DFT results

When PbPd2Tb2 (#127) is calculated with r²SCAN, the interband ε2 (0.5 eV) is 50, the interband ε2 (0.75 eV) is 48, the interband ε2 (1 eV) is 37, the interband ε2 (1.25 eV) is 22, the interband ε2 (1.5 eV) is 17 and the interband ε2 (2 eV) is 17.

We ran r²SCAN on PdRbH2 (#63) and found that its interband ε2 (3 eV) is 1.7 and its interband ε2 (5 eV) is 1.8.

When VMn2Ru3 (P4/mmm) is calculated with r²SCAN, the interband ε2 (3 eV) is 26 and the interband ε2 (5 eV) is 11.

We ran r²SCAN on SnAl3Ga2Ca5 (#187) and found that its interband ε2 (0.5 eV) is 28, its interband ε2 (0.75 eV) is 24, its interband ε2 (1 eV) is 24, its interband ε2 (1.25 eV) is 30, its interband ε2 (1.5 eV) is 29 and its interband ε2 (2 eV) is 19.

When SnInAgSc (#47) is calculated with r²SCAN, the interband ε2 (3 eV) is 13 and the interband ε2 (5 eV) is 7.1.

We ran r²SCAN on AuNiSe2 (#166) and found that its interband ε2 (3 eV) is 8.3 and its interband ε2 (5 eV) is 7.7.

We ran r²SCAN on NiZr3S (#62) and found that its interband ε2 (3 eV) is 15 and its interband ε2 (5 eV) is 8.8.

We ran r²SCAN on Ni4Y3Ge4 (#71) and found that its interband ε2 (0.5 eV) is 29, its interband ε2 (0.75 eV) is 23, its interband ε2 (1 eV) is 25, its interband ε2 (1.25 eV) is 21, its interband ε2 (1.5 eV) is 17 and its interband ε2 (2 eV) is 16.

We ran r²SCAN on AuPt2Mg3La3 (#189) and found that its interband ε2 (0.5 eV) is 85, its interband ε2 (0.75 eV) is 43, its interband ε2 (1 eV) is 35, its interband ε2 (1.25 eV) is 25, its interband ε2 (1.5 eV) is 23 and its interband ε2 (2 eV) is 17.

When filled skutterudite Fe4GdP12 is calculated with r²SCAN, the interband ε2 (3 eV) is 17 and the interband ε2 (5 eV) is 20.

When Pd5Si (#63) is calculated with r²SCAN, the interband ε2 (3 eV) is 11 and the interband ε2 (5 eV) is 4.9.

When Sn3Rh4La2As (#115) is calculated with r²SCAN, the interband ε2 (3 eV) is 9.5 and the interband ε2 (5 eV) is 7.5.

When LiRhSn4 (I4/mcm) is calculated with r²SCAN, the interband ε2 (0.5 eV) is 37, the interband ε2 (0.75 eV) is 28, the interband ε2 (1 eV) is 37, the interband ε2 (1.25 eV) is 55, the interband ε2 (1.5 eV) is 46 and the interband ε2 (2 eV) is 26.

We ran r²SCAN on Sn4Ag4Y2La (#71) and found that its interband ε2 (0.5 eV) is 37, its interband ε2 (0.75 eV) is 18, its interband ε2 (1 eV) is 15, its interband ε2 (1.25 eV) is 18, its interband ε2 (1.5 eV) is 22 and its interband ε2 (2 eV) is 19.

When SnGa3Y2 (#25) is calculated with r²SCAN, the interband ε2 (0.5 eV) is 4.7, the interband ε2 (0.75 eV) is 5.2, the interband ε2 (1 eV) is 7.8, the interband ε2 (1.25 eV) is 15, the interband ε2 (1.5 eV) is 24 and the interband ε2 (2 eV) is 36.

When GaCo2Nb2 (#71) is calculated with r²SCAN, the interband ε2 (3 eV) is 20 and the interband ε2 (5 eV) is 12.

When V2CoNiIr2Al2 (P-4m2) is calculated with r²SCAN, the interband ε2 (0.5 eV) is 27, the interband ε2 (0.75 eV) is 30, the interband ε2 (1 eV) is 34, the interband ε2 (1.25 eV) is 26, the interband ε2 (1.5 eV) is 15 and the interband ε2 (2 eV) is 17.

When FeGdSi (#129) is calculated with r²SCAN, the interband ε2 (3 eV) is 12 and the interband ε2 (5 eV) is 7.7.

We ran r2SCAN+rVV10 on Ti2AsSe2 (R-3m) and found that its interband ε2 (0.5 eV) is 27, its interband ε2 (0.75 eV) is 26, its interband ε2 (1 eV) is 20, its interband ε2 (1.25 eV) is 12, its interband ε2 (1.5 eV) is 12 and its interband ε2 (2 eV) is 9.1.

We ran r²SCAN on NiZr4C3 (#194) and found that its interband ε2 (3 eV) is 13 and its interband ε2 (5 eV) is 9.0.

We ran r²SCAN on Ga3AuY3Ge2 (#189) and found that its interband ε2 (3 eV) is 17 and its interband ε2 (5 eV) is 6.8.

We ran r²SCAN on Ag4PdLa5 (#123) and found that its interband ε2 (3 eV) is 7.8 and its interband ε2 (5 eV) is 5.7.

When Cu2Au3Ge (P4/mmm) is calculated with r²SCAN, the interband ε2 (0.5 eV) is 82, the interband ε2 (0.75 eV) is 72, the interband ε2 (1 eV) is 50, the interband ε2 (1.25 eV) is 38, the interband ε2 (1.5 eV) is 22 and the interband ε2 (2 eV) is 14.

When ZnSrSb2 (#62) is calculated with r2SCAN+rVV10, the interband ε2 (3 eV) is 22 and the interband ε2 (5 eV) is 8.9.